Calculated properties

| Compound | Symmetry | Functional | Remark | Formation energy from the elements [eV/atom] |
|---|---|---|---|---|
| LaAu2ZnGe | No. 119 | PBEsol+D3 | - | -0.6 |
| Ba2CaF6 | No. 71 | r²SCAN | - | -4.2 |
| Mg2ZnO3 | I4/mmm | PBEsol | - | -2.3 |
| TaTi3C2N2 | No. 156 | MS0 | doubtful: it includes the strain energy of another functional's geometry | -0.9 |
| VWMo2Si8 | No. 123 | PBEsol | - | -0.5 |
| CaZnO2 | No. 152 | MACE-MPA-0 (machine-learned potential) | - | -2.3 |
| In3AlGa2P6 | No. 12 | HSE06 | - | -0.1 |
| wurtzite beryllium selenide | No. 186 | rev-vdW-DF2 | - | -0.8 |
| InB2P2Sb | No. 156 | revTPSS | - | 0.3 |
| Tl2ZrCl4I2 | No. 12 | WC | doubtful: it includes the strain energy of another functional's geometry | -1.3 |
| SrScTe3 | No. 12 | r²SCAN | - | -1.4 |
| KRb2Cu3As2 | No. 166 | HSE06 | - | -0.4 |
| TiNb2Ni2Ru | No. 139 | optB86b-vdW | doubtful: it includes the strain energy of another functional's geometry | -0.3 |
| Mo3Au2 | I4/mmm | mBEEF | - | 0.1 |
| HfZr3V4N4 | I4mm | r2SCAN+SOC | - | -1.4 |
| Ba2Li3Ge | No. 166 | SCAN+rVV10 | doubtful: it relaxed to a cell whose proportions differ from the given one's by over 8% | -0.1 |
| BaSr2Ga | No. 99 | r²SCAN | - | -0.2 |
| MnFePt4Ni4 | No. 10 | OFR2 | not the ground state; doubtful: it includes the strain energy of another functional's geometry | 0.0 |
| SrSiP | P4/nmm | RPA@r2SCAN | doubtful: it includes the strain energy of another functional's geometry | -0.6 |
| TaMn | Pm-3m | LDA | - | -0.3 |
| La3YS6 | No. 156 | PBEsol | - | -2.1 |
| SnGe4C | No. 156 | HSE06 | - | 0.6 |
| Ca4MgSe5 | R-3m | PET-OMAD-S (machine-learned potential) | - | -1.9 |
| Sr2AuGa3 | P-6m2 | MS-PBEl | - | -0.6 |
| Mg3Pt2ZnGa3 | No. 189 | PBEsol | - | -0.5 |
| TiPd4 | No. 87 | PET-MAD-S 1.6 (machine-learned potential) | - | -0.5 |
| Sc3InAl2N6 | No. 47 | PBEsol | - | -1.3 |
| KCu2SbSe4 | No. 121 | r²SCAN | - | -0.4 |
| Ge3Si2C | No. 156 | r²SCAN | - | 0.3 |
| Cu2Sb-type MnGeAl | - | MACE-MPA-0 (machine-learned potential) | - | 0.0 |
| La6As2PSb3 | No. 12 | HSE06 | - | -1.6 |
| CsB2NbO6 | No. 166 | PBEsol | - | -2.5 |